Formula & Space group & System & Functional & Formation energy with respect to competing phases (PBEsol) [meV per atom] \\
\hline
delafossite CuNdO$_2$ & - & compare: mixture & PBEsol against the same mixture & 51 \\
Cs2Li5Zn2Cl11 & R3 & compare: mixture & PBEsol against the same mixture & 32 \\
MoWTe$_4$ & Pmma & compare: mixture & PBEsol against the same mixture & 8 \\
ThCs$_2$Br$_6$ & Fm-3m & compare: mixture & PBEsol against the same mixture & -66 \\
RbLi4F5 & I41/amd & compare: mixture & PBEsol against the same mixture & 42 \\
KCN (potassium cyanide) & R3m & compare: mixture & PBEsol against the same mixture & 239 \\
Pb$_3$CaSe$_4$ & Pm-3m & compare: mixture & PBEsol against the same mixture & 9 \\
Th$_3$Pb$_2$O$_8$ & I4/mmm & compare: mixture & PBEsol against the same mixture & 21 \\